First-principles data

crystal & space group & system & functional & energy of formation [eV/atom] & measured \\
\hline
monoclinic ThAu₂P₂ & C2/m & - & DFT (r2SCAN) & -0.75 & - \\
rhombohedral Sr₄S₃ & R-3m & - & DFT (r2SCAN) & -1.98 & - \\
SrZn2MoN4 & Ama2 & - & DFT (r2SCAN) & -0.59 & - \\
tetragonal RbN & I4₁/amd & - & DFT (r2SCAN) & -0.09 & - \\
tetragonal Nd₂Pd₂Pb & P4/mbm & - & DFT (r2SCAN) & -0.87 & - \\
monoclinic CsLiMg₃Co₈Si₁₆O₄₀F₈ & C2 & - & r²SCAN+U+rVV10 & -2.81 & - \\
orthorhombic V₄O₉(OH) & Aem2 & - & hybrid DFT (HSE06) & -2.24 & - \\
V4(BO4)(PO4) & F-43m & - & r²SCAN+U & -2.30 & - \\
Ti2VSiP5 & Pmn21 & - & r²SCAN+rVV10 & -0.82 & - \\
orthorhombic V₈Mn₁₂C₅ & Pmmm & - & DFT (r2SCAN) & -0.25 & - \\
ZnSnP2 & P-4m2 & - & DFT (r2SCAN) & -0.27 & ZnSnP2 (I-42d): formation enthalpy = -86.6 kJ/mol, or -0.224 eV/atom \\
Mn5AgAs2 & Amm2 & - & r²SCAN+rVV10 & -0.21 & - \\
C3Sb5As & P-3 & - & r²SCAN+rVV10 & 0.01 & - \\
monoclinic ScInSb₂ & Pm & - & r²SCAN+rVV10 & -0.61 & - \\
tetragonal BaAu₃GaS₄ & P4/nmm & - & DFT (r2SCAN) & -0.64 & - \\
Nb3Si2 & P4/mbm & no spin & DFT (r2SCAN) & -0.70 & - \\
hexagonal AlGe₅ & P6₃/mmc & - & DFT (r2SCAN) & 0.27 & - \\
hexagonal TiAlAs₂ & P6₃/mmc & - & r²SCAN+rVV10 & -0.48 & - \\
monoclinic Zn₂ZrTiTe₆ & Pm & - & r²SCAN+rVV10 & -0.74 & - \\
monoclinic Cu₄(SO₄)Se & P2₁/m & - & r²SCAN+rVV10 & -0.77 & - \\
orthorhombic ZnGaAlO₄ & Imma & - & DFT (r2SCAN) & -2.45 & - \\
orthorhombic BNO₄ & P2₁2₁2₁ & - & r²SCAN+rVV10 & -1.15 & - \\
monoclinic Bi₃GaSe₆ & P2₁/m & - & DFT (r2SCAN) & -0.48 & - \\
orthorhombic MgV₃Si₂O₈ & Cmcm & - & r²SCAN+U & -2.73 & - \\